Task: estimate the PET-OMat-S (machine-learned potential) result for Ba$_2$Te$_2$SeS (space group P1) (+2.4% biaxial strain in the (001) plane).
Answer: volume per atom 38.8 Å^3/atom

Q: What does HISS give for BaNiO3 (space group P63mc) (-3% uniaxial strain along [11-20])?
A: The calculated electronic band gap is 3.53 eV.